Simulation summary

| Compound | System | Functional | Remark | Shift of the vacuum level from the unmodified surface (against the potential deep in the slab) [eV] |
|---|---|---|---|---|
| F-adsorbed Si(111) (θ = 15.6 F/nm², clean starting surface: 2×2 with adatoms and rest atoms) | 1.53 nm² cell | r2SCAN+rVV10 | a rebuilt layer, which a real surface needn't reach; this method missed its lab check on level shifts | 1.20 |